[PBE0-D3(BJ)//ωB97X-D3(BJ)] gas-phase dissociative ionization e⁻ + Hf(OMe)4 → Hf(OMe)3 + OCH3⁺ (rearranged) + 2 e⁻ (remark: not checked against measurements): 0 K thermochemical limit for the reaction = 12.24 eV
[r2SCAN-D4//ωB97X-D3(BJ)] gas-phase reaction e + V(O)H3 → V(O)H2⁺ + H + 2e with rearrangement of the fragment ion (remark: not checked against measurements): 0 K thermochemical limit for the reaction = 9.94 eV
[ωB97M-V//ωB97X-D3(BJ)] gas-phase dissociative ionization e⁻ + HfCpCl3 → HfCpCl2 + Cl⁺ + 2 e⁻ (remark: not checked against measurements): 0 K thermochemical limit for the reaction = 18.04 eV
[r2SCAN-D4//ωB97X-D3(BJ)] gas-phase ion-pair formation e⁻ + MoMeF3 → MoF3⁻ + CH3⁺ + e⁻ (remark: not checked against measurements; a ground state's spin is unsure): 0 K thermochemical limit for the reaction = 11.24 eV
[B2GP-PLYP-D3(BJ)//ωB97X-D3(BJ)] gas-phase dissociative electron attachment e⁻ + BMe2Br → BMeBr⁻ + CH3 (remark: not checked against measurements): 0 K thermochemical limit for the reaction = 3.69 eV
[r2SCAN-D4//ωB97X-D3(BJ)] gas-phase ion-pair formation e⁻ + GaCl(NMe2) → Ga(NMe2)⁺ + Cl⁻ + e⁻ (remark: not checked against measurements): 0 K thermochemical limit for the reaction = 6.42 eV
[CCSD(T)//ωB97X-D3(BJ)] e + SiO(OH)2 → O + Si(OH)2+ + 2e (dissociative ionization, gas phase) (remark: not checked against measurements): 0 K thermochemical limit for the reaction = 14.86 eV
[B2GP-PLYP-D3(BJ)//ωB97X-D3(BJ)] dissociative electron capture by gaseous BCl2(NH2) to form the BCl2⁻ anion and neutral NH2 (remark: not checked against measurements): 0 K thermochemical limit for the reaction = 4.50 eV
[PBE0-D3(BJ)//ωB97X-D3(BJ)] gas-phase dissociative ionization e⁻ + Ta(OMe)3 → Ta(OMe)2 + OCH3⁺ (rearranged) + 2 e⁻ (remark: not checked against measurements; a ground state's spin is unsure): 0 K thermochemical limit for the reaction = 12.07 eV
[r2SCAN-D4//ωB97X-D3(BJ)] the gas-phase dissociative ionization e⁻ + Te(tBu)2 → Te(tBu) + tBu⁺ + 2 e⁻ (remark: not checked against measurements): 0 K thermochemical limit for the reaction = 8.43 eV
[ωB97M-V//ωB97X-D3(BJ)] gas-phase dissociative ionization e⁻ + GaMe2(nBu) → GaMe2 + nBu⁺ (rearranged) + 2 e⁻ (remark: not checked against measurements): 0 K thermochemical limit for the reaction = 10.02 eV
[ωB97M-V//ωB97X-D3(BJ)] gas-phase dissociative ionization e⁻ + Fe(CO)4(SMe2) → Fe(CO)4 + Me2S⁺ + 2 e⁻ (remark: not checked against measurements; the double hybrid and the other functionals disagree; a ground state's spin is unsure): 0 K thermochemical limit for the reaction = 9.62 eV
[CCSD(T)//ωB97X-D3(BJ)] ion-pair dissociation of gaseous ZrF into Zr⁺ and F⁻ by electron impact (remark: not checked against measurements; a ground state's spin is unsure; an atom's spin-orbit lowering may be too small): 0 K thermochemical limit for the reaction = 9.72 eV
[r2SCAN-D4//ωB97X-D3(BJ)] the gas-phase dissociative ionization e⁻ + MoMeCl2 → MoCl2 + CH3⁺ + 2 e⁻ (remark: not checked against measurements): 0 K thermochemical limit for the reaction = 12.54 eV
[ωB97M-V//ωB97X-D3(BJ)] dissociative ionization of gaseous TiCl(NH2) by electron impact to give TiCl + NH2⁺ + 2 e⁻ (remark: not checked against measurements): 0 K thermochemical limit for the reaction = 15.13 eV
[CCSD(T)//ωB97X-D3(BJ)] the gas-phase ion-pair formation e⁻ + InCl2(OSiH3) → InCl(OSiH3)⁺ + Cl⁻ + e⁻ (remark: not checked against measurements): 0 K thermochemical limit for the reaction = 8.08 eV